First-principles data

We ran one-shot HSE06 on r2SCAN+rVV10 orbitals and geometries on a substrate-free HfO2 film 7 cation layers thick, cut parallel to the (201) plane of the antipolar Pbca crystal (Miller indices referred to a 10.0 × 5.2 × 5.0 Å cell, clean surface) (remark: not checked against measurements; the k-mesh can miss a band edge) and found that its χ (bulk CBM, two-surface average) is 1.12 eV.
We ran r2SCAN+rVV10 on a free-standing (111) film of 2 cation layers cut from polar orthorhombic (Pca21) Hf0.5Zr0.5O2 (polar axis c, Hf and Zr in alternate planes, with 4 H2O taken up on each face and 1 × (H⁺ taken off on the positive face and H⁺ added on the negative face) per 45 Å² cell) (remark: not checked against measurements; the lowest empty level may be a vacuum state; some molecules are loosely bound and turn easily; sensitive to the arrangement of H; the k-mesh can miss a band edge) and found that its EA of the positively polarized surface is 1.48 eV, its electron affinity of the negative polar surface is 0.45 eV and its theoretical band gap (counting any surface states) is 4.7 eV.
We ran r2SCAN+rVV10 on a free-standing (111) film of 8 cation layers cut from polar orthorhombic (Pca21) ZrO2 (polar axis c, with 4 H2O taken up on each face and 1 × (H⁺ taken off on the positive face and H⁺ added on the negative face) per 46 Å² cell) (remark: not checked against measurements; some molecules are loosely bound and turn easily; sensitive to the arrangement of H; the k-mesh can miss a band edge) and found that its electron affinity χ of the positively poled surface, referenced to the bulk conduction band minimum is 1.92 eV and its depth of the bulk conduction band minimum below the vacuum level of the negative polar face is 0.96 eV.